Simulation summary

crystal & case & method & remark & ΔE$_{rxn}$ (species adsorbed separately) [eV] \\
\hline
cyclo[C(CH)CHCHCHCH]* → cyclo[C(C)CHCHCHCH]* + H* on Rh(100) & - & RPBE//rev-vdW-DF2 & not checked against measurements & 0.00 \\
decomposition of SiH$_4$* to SiH$_3$* + H* over silicon-terminated tetragonal MoSi$_2$(112) with preadsorbed bromine (6.5 atoms/nm²) & 1.24 nm² surface supercell & RPBE//rev-vdW-DF2 & not checked against measurements; the surface itself rearranges; the layer rearranges into a higher form than its reference, and a lower one may exist; the layer has a lower arrangement that the search missed & 0.47 \\